Formula & Space group & System & Theory & Remark & Result \\
\hline
HCO on the (110) surface of molybdenum precovered with 2.7 N(CH3)2 species per nm² & - & 1.12 nm² cell & RPBE//rev-vdW-DF2 & the same calculation in rev-vdW-DF2 missed its lab check on clean surfaces & formation energy (against CH4(g), H2O(g) and H2(g)) 0.98 eV; change in adsorption energy from the clean surface (positive if weaker) 0.02 eV \\
hydroxylated β-Ga2O3(010), with 5.8 terminal OH and 5.8 bridging OH per nm² & - & Cl atom (in Cl3Zr; bonded to Zr; one of 2 alike) of the adsorbed product of the step O-H* + ZrCl4 → O-ZrCl3* + HCl, coverage 0.73 per nm² & r²SCAN on r²SCAN+rVV10 geometries & the product may have lower forms & Bader charge of Cl (ground state) -0.66 e; Bader charge of Cl (with the core hole, counting its charge) 0.06 e; adsorbate's gain of Bader electrons with the core hole (which overstates the charge transfer) 0.20; range of the initial-state Cl 2p3/2 shifts over the like atoms (highest less lowest) 0.13 eV \\
gas-phase oxidative addition of SiH2Cl2 to IrCl3 to form IrH(SiHCl2)Cl3 & - & - & PBE0-D3(BJ)//ωB97X-D3(BJ) & the same calculation in ωB97M-V missed its lab check on transition metals' reaction enthalpies; a species has a lower, rearranged form; strong spin-orbit coupling is left out; a species is a high-lying triplet, not what would really form & reaction enthalpy at 298 K -116.6 kJ/mol \\
cubic Y2O3 & Ia-3 & Hf–vacancy defect pair (HfY–VY), charge -1, spin 1/2, on the Y site with 6 O at a mean 2.28 Å and the Y site with 6 O at a mean 2.28 Å, about C1 symmetry, nucleus: Y with 6 O at 2.23 to 2.32 Å, 2.3 Å from the atom with the most spin & HSE06 & this charge is never the stable one; the isotropic part lacks core polarization & principal ⁸⁹Y hyperfine value (smallest in size) 5.65 MHz; principal ⁸⁹Y hyperfine value (middle in size) 6.78 MHz; principal ⁸⁹Y hyperfine value (largest in size) 7.07 MHz \\
Ti2AlN & P6_3/mmc & Ti-site Bi (BiTi) & RPBE on r²SCAN geometries & not checked against measurements & solution energy (against bulk Bi and bulk Ti) 4.61 eV \\
ordered Sc0.125Al0.875N & Cm & interstitial Si atom (Si_i), an ordered alloy & r²SCAN with HSE06 band edges & a lower state may be missing; not converged with the cell's size; the host's gap may be too narrow & transition level above valence band (0/-1) 3.83 eV; transition level below conduction band (0/-1) 1.51 eV \\
Pd3Be & Cmcm & - & TASK & not checked against measurements & Fermi surface area summed over both spins 25.6 Å⁻²; mean Fermi velocity 7.88 ×10⁵ m/s; density of states at the Fermi level 0.270 states/(eV atom) \\
α-Al2O3 & R-3c & Cl–Zn defect pair (ClO–ZnAl), charge +1, spin 1/2, about C1 symmetry, nucleus: O with 3 Al at 1.82 to 1.92 Å, 2.68 Å from the atom with the most spin & HSE06 & - & net p spin on the atom (in its PAW sphere) 0.022 electrons \\
monoclinic HfO2 & P21/c & La on Hf's site next to interstitial Li, charge +1, spin 1/2, about C1 symmetry, nucleus: Hf with 7 O at 1.99 to 2.26 Å, 2.23 Å from the atom with the most spin & PBEsol on HSE06 geometries & - & net spin on the atom (in its Voronoi cell) -0.009 electrons \\
intermediate in the aqueous cleavage of the Ge-Si bond of Ge(OH)3-SiH3 (a cluster model of SiGe) by F⁻ with NH4⁺ & - & 3 further explicit waters, etchant at 1 mol/L, its parts already together, associative path; at this point: adduct & ωB97M-V/SMD//B3LYP-D4 & - & Ge-Si Wiberg bond order (bond to the leaving group) 0.90; intrinsic atomic orbital charge on the central Ge 1.33 e; intrinsic atomic orbital charge on the leaving Si 0.40 e; Ge-F Wiberg bond order (new bond) 0.32 \\
zb-Al0.75Sc0.25N with 2.08% As on the anion sublattice & - & stress-free, one quasi-random Al36Sc12N47As cell & PBEsol & not checked against measurements & energy relative to the wurtzite phase 94.9 meV per formula unit \\
amorphous In-Zn oxide (In:Zn = 2:1) & - & H atom (neighbours In at 1.86 Å (which has 5 O), Zn at 2.21 Å (4 O); nearest O at 2.61 and 2.83 Å) at an O vacancy holding two H (charge +2; as one H on metal and a hydroxyl; the missing O was bonded to 2 In and 2 Zn; nearest metals Zn at 2.2 Å, In at 2.2 Å, Zn at 2.3 Å, In at 2.6 Å and In at 2.9 Å) & HSE06 on r²SCAN geometries & such values missed their lab check, which had only other elements; a learned potential made the glass; includes a lasting rearrangement of the glass & quadrupole coupling C_Q of ²H 0.041 MHz; field-gradient asymmetry η 0.04 \\